Calculated properties

trigonal PdTeSe in P3m1, (11-20) surface plane, 5.9 Å thick layer | DFT-PBEsol | work function Φ 4.98 eV